Computed values

H-terminated 4H-SiC(000-1) (one H per top C atom) after adsorption of 1.0 HCl per nm², periodic surface cell, 0.98 nm² in area / r2SCAN+rVV10 (remark: a rebuilt layer, which a real surface needn't reach; from a provisional projection; on the hexagonally stacked one of this polytype's two terraces) / mean Cl-Si ICOHP (added Cl bonded to 1 Si): -6.73 eV / mean Cl-Si bond order ICOBI (added Cl bonded to 1 Si): 0.79